First-principles data

C6H15Cl3CuN2O [Pna2_1] by r²SCAN+D3(BJ) (remark: without LO-TO splitting) => highest phonon wavenumber at q = 0 (without LO–TO splitting) 3421 cm^-1
RhKCs2F6 [Fm-3m] by PET-MAD-S 1.6 (machine-learned potential) => atomic volume 19 Å³/atom